{"compound": "N vacancy near the interface of SiO2 on Si3N4 (model 2)", "system": "a-Si3N4 side, 6.3 Å from interface 2, site with 3 Si nearest neighbors", "method": "TASK", "remark": "one site in one model; a metastable level in HSE06; the defect moves or rebonds away from this site; not converged with the cell's size; the same calculation in HSE06 missed its lab check", "transition level above valence band of amorphous Si3N4 (-1/-2) [eV]": 3.47}
{"compound": "B4 zinc oxide", "system": "(Ga_Zn–Cu_Zn) defect complex, charge +1, spin 1/2, about C1 symmetry, nucleus: Zn with 4 O at 1.96 to 1.99 Å, 3.17 Å from the atom with the most spin", "method": "r2SCAN on HSE06 geometries", "remark": "the isotropic part lacks core polarization", "isotropic ⁶⁷Zn hyperfine coupling a [MHz]": -2.49, "axial ⁶⁷Zn hyperfine coupling b (A∥ = a + 2b) [MHz]": -0.40}
{"compound": "HfSiO4", "space_group": "I41/amd", "system": "Mg on Si's site", "method": "r2SCAN with HSE06 band edges + a polaron self-interaction correction", "remark": "the host's gap may be too narrow; the carriers probably lie mostly on the host's atoms", "transition level above valence band (-1/-2) [eV]": 1.90, "transition level below conduction band (-1/-2) [eV]": 5.35}
{"compound": "interstitial H near the interface of pseudomorphic Al0.25Ga0.75As on GaAs(001)", "system": "2.8 Å into the Al0.25Ga0.75As from interface 1, bonded to 1 As + 1 Ga at charge +1, bonded to 1 Al at charge -1", "method": "HISS", "remark": "one site in one model; its depth differs with its charge; the same calculation in HSE06 missed its lab check", "effective correlation energy U (charge 0) [eV]": -1.05}